Compound & Functional & V/N [Å³/atom] \\
\hline
CdI2-type HfTe$_{2}$ & r2SCAN+D3(BJ) & 30.7 \\